{"compound": "gaseous Al2Me6⁺", "system": "doublet, cation of: trimethylaluminium dimer", "method": "ωB97X-D3(BJ)", "minimum Hirshfeld charge on a single Al atom [e]": 0.50, "highest Hirshfeld charge on any Al atom [e]": 0.52, "least positive partial charge on a single methyl ligand from Hirshfeld population analysis [e]": -0.13, "highest Hirshfeld charge on any one methyl ligand [e]": 0.25, "lowest Hirshfeld spin population among the aluminum atoms": 0.00, "highest Hirshfeld spin population among the aluminum atoms": 0.12}